The (10-10) facet of Co3Si in #194 (slab: large) was studied in RPBE, where its adsorption energy of O by RPBE equals 0.05 eV.
Within r2SCAN, Ac3Cu4Ge4 in #71 is found to have a volume of 21.6 Å³ per atom.